DFT results

According to hybrid DFT (HSE06), a neutral Cu-on-Al antisite (next to 3 Al, 7 Cu and 1 Ru) in RuCu4Al5 (space group Cm) (30-atom cell, from the pure elements) (remark: doubtful: it includes the strain energy of another functional's geometry) has a defect formation enthalpy ΔHf of 1.10 eV.
According to PET-OMat-S (machine-learned potential), AuZr2HfN (space group P4/mmm, #123) has a B0 of 164 GPa.
According to DFT (r2SCAN), Ba on the Sr site (BaSr) in AgMgSr2 (space group Fm-3m, #225) (1 in 16) has a ΔE_sub of 0.02 eV.
According to HISS, a sheet of PtSn4S9Se (space group Cm, #8) (2 layers) (remark: doubtful) has a conduction band minimum below the vacuum level of 4.89 eV.
At the GFN1-xTB (tight binding) level, Zn on the Cu site (ZnCu) in Cu2AgI4 (space group P-42m, #111) (1 in 8) shows a density of states within about 0.4 eV of the Fermi energy of 1.313 states/eV per atom.
At the PBEsol+DMFT level, Mn on the Cu site (MnCu) (8-fold site) in FeCuSb (space group R3m, #160) (1 in 8) shows a maximum long-time d-shell magnetic moment in the paramagnetic phase of 3.102 Bohr magnetons and a largest instantaneous d-electron local moment of 3.331 Bohr magnetons.
According to r²SCAN+D3(BJ)-ATM, Al2CuTi3 (space group P2/m, #10) has a density of states within about 0.4 eV of the Fermi energy of 0.895 states/eV per atom.
At the DFT (LDA) level, CuAu4 (space group I4/mmm, #139) (remark: doubtful: the k-mesh, or the interpolation on it, may be too coarse) shows a density of states within about 0.4 eV of the Fermi energy of 0.238 states/eV per atom.
At the BEEF-vdW level, Pt9CoFe2 (space group P4/mmm, #123) (remark: not the ground state) shows a density of states within about 0.4 eV of the Fermi energy of 1.116 states/eV per atom, a spin polarisation near the Fermi level of -39.22 % and a largest atomic spin magnetic moment of 3.215 Bohr magnetons.
At the DFT (r2SCAN) level, neutral Co on the Al site (CoAl) (next to 3 Al, 12 Co and 1 Ti) in Al2Co8WTi (space group P3m1, #156) (36-atom cell) shows an average outward breathing displacement of the defect's nearest neighbours of -0.021 Å and a largest displacement of a host atom of 0.135 Å.
According to r²SCAN+rVV10+SOC, Pb on the Zn site (PbZn) in zinc-blende ZnO (3.7% Pb) has a calculated widest band gap in the vicinity of the Fermi level of 0.903 eV and a calculated ε(lowest unoccupied) − ε(highest occupied) of 0.903 eV. Measurements on undoped ZnO (zinc blende, F-43m) find a band gap of 3.27 eV.
At the SevenNet-0 (machine-learned potential) level, S on the N site (SN) (site 1 of 6) in Al3In5N8 (space group Pm, #6) (1 in 16) shows a ΔE_sub of 0.29 eV.
According to hybrid DFT (HSE06), Ti on the Nb site (TiNb) (site 3 of 6) in Nb3S5 (space group P1, #1) (1 in 12) has a calculated ε(lowest unoccupied) − ε(highest occupied) of 0.000 eV.
According to DFT (PBEsol), Ga on the Pb site (GaPb) in PbUO4 (space group Pbcm, #57) (1 in 4) has a total magnetic moment per cell of 0.999 Bohr magnetons and a largest atomic spin magnetic moment of 0.381 Bohr magnetons.
According to PET-MAD-S 1.6 (machine-learned potential), RaZnPF (space group P4/nmm) has an E_f of -2.00 eV per atom.
According to hybrid DFT (HSE06), a (001) film of TiNa2O3 (about 8 Å thick) has a valence band maximum below the vacuum level of 6.05 eV.
At the DFT (LDA) level, silicon carbide (SiC) (space group C2, #5) shows a density of states within about 0.4 eV of the Fermi energy of 0.205 states/eV per atom.
According to hybrid DFT (HSE06), a (100) slab of NiCoSrP2 (space group I-4m2, #119) (5.7 Å film) has a net magnetic moment μ of 0.17 μB/atom.
At the PET-MAD-S 1.6 (machine-learned potential) level, Ti3Nb2MoSi2 (space group C2) shows an E_f of -0.50 eV per atom.
According to SevenNet-l3i5 (machine-learned potential), CoMn4Ti5 (space group P4/mmm, #123) has a shear modulus (VRH average) of 56.98 GPa, an aggregate Young's modulus Y (VRH) of 157.6 GPa, a single-crystal elastic constant C11 of 320.3 GPa, a single-crystal elastic constant C12 of 175.1 GPa, a single-crystal elastic constant C13 of 174.2 GPa and a single-crystal elastic constant C33 of 325.7 GPa.
At the HSEsol level, NiRu2Nb (space group P4/mmm, #123) shows a density of states within about 0.4 eV of the Fermi energy of 0.565 states/eV per atom.
According to optB88-vdW, the (11-20) surface of Sr2AuN (space group R3m) (3.8 Å film) has a conduction band minimum below the vacuum level of 1.43 eV.
According to r²SCAN-L, Pt on the Si site (PtSi) (12-fold site) in C49-titanium disilicide (1 in 20) (remark: doubtful: it includes the strain energy of another functional's geometry) has a ΔE_sub of -0.13 eV.
At the r²SCAN+D3(BJ) level, a neutral N vacancy (site 1 of 3) in Ga6N3P2As (space group Pm) (24-atom cell, from the pure elements) shows a defect formation enthalpy ΔHf of 2.62 eV.
According to vdW-DF2, GaIn2As2Sb (space group I-4m2, #119) (remark: doubtful: it includes the strain energy of another functional's geometry) has an E_f of -0.11 eV per atom.
According to hybrid DFT (HSE06), BiYO2Se (space group Cmcm, #63) has a mean bond length at the Y site for 4-fold coordination of 2.253 Å.
According to HISS, a (100) film of SnRu2Mg2 (about 10 Å thick (on the ordered crystal's own axes), with Zn for the outermost Mg) has a spin polarisation near the Fermi level of -3.68 % and a largest atomic spin magnetic moment of 1.895 Bohr magnetons.
At the DFT (r2SCAN) level, a (010) slab of Cd2BaCs2O4 (space group C2/m, #12) (4.0 Å film) shows a conduction band minimum below the vacuum level of 1.08 eV.
According to r²SCAN+SOC, K substituting for Sr (9-fold site) in Sr5Ag2Zn (space group Fmmm) (1 in 20) (remark: doubtful: it includes the strain energy of another functional's geometry) has a ΔE_sub of 0.67 eV.
According to PET-OMat-S (machine-learned potential), Zn substituting for Ga in Sc4Co3Ga (space group P4/mmm) (1 in 4) has a ΔE_sub of 0.41 eV.
According to DFT (PBEsol), a (001) slab of CuPt2 (space group Pnma, #62) (4.1 Å film) has a WF of 5.20 eV.
At the DFT (r2SCAN) level, a neutral Ca interstitial in CaLa3Te4 (space group Cmmm) (32-atom cell) shows a density of states within about 0.4 eV of the Fermi energy of 0.580 states/eV per atom.